Computed values

r2SCAN+rVV10 predicts that the 180° domain wall on (010) in polar orthorhombic (Pca21) HfO2 (with the tetragonal pattern reversed and the polar layers in register, which is locally Pbca, strained across the polar axis by +3% along a and 0% along b) (remark: not checked against measurements) has a domain wall formation energy (DWE) of 5.2 mJ/m², a barrier for the whole wall to move one step with oxygen crossing the cation plane of 235.5 mJ/m², a change in polarization across the wall, with oxygen crossing the cation plane of 142.9 μC/cm2 and a dilatation normal to the domain wall of -5 pm.